DFT results

We ran r2SCAN on HSE06 geometries on N on O's site next to a vacancy of O in cubic Y2O3 [Ia-3] (charge 0, spin 1/2, about C1 symmetry) and found that its total spin population on the N atoms is 0.03 electrons, its total spin population on the O atoms is 0.24 electrons and its total spin population on the Y atoms is 0.73 electrons.

When a Ni-for-Si substitution in Si2N2O [Cmc2_1] (-1 charge state, S = 3/2, symmetry close to C1) is calculated with r2SCAN on HSE06 geometries, the total spin population on the N atoms is 0.73 electrons, the total spin population on the Ni atoms is 1.95 electrons, the total spin population on the O atoms is 0.24 electrons and the total spin population on the Si atoms is 0.08 electrons.

We ran hybrid DFT (HSE06) on the complex formed by a N-for-O substitution and an Y-for-Ti substitution in anatase (TiO2) (-1 charge state, S = 1/2, near-C2v symmetry) (remark: this charge is never the stable one) and found that its total spin population on the N atoms is 0.86 electrons, its total spin population on the O atoms is 0.17 electrons, its total spin population on the Ti atoms is -0.04 electrons and its total spin population on the Y atoms is 0.01 electrons.

When Nb on Si's site in β-Si3N4 [P63/m] (charge -1, spin 1, about Cs symmetry) is calculated with PBEsol on HSE06 geometries, the total spin population on the N atoms is 0.50 electrons, the total spin population on the Nb atoms is 1.24 electrons and the total spin population on the Si atoms is 0.27 electrons.

We ran DD-PBE0 on HSE06 geometries on the complex formed by a N-for-O substitution and a Zn-for-Sn substitution in rutile SnO2 [P4_2/mnm] (+2 charge state, S = 1/2, symmetry close to C1) and found that its total spin population on the N atoms is 0.62 electrons, its total spin population on the O atoms is 0.33 electrons, its total spin population on the Sn atoms is 0.02 electrons and its total spin population on the Zn atoms is 0.03 electrons.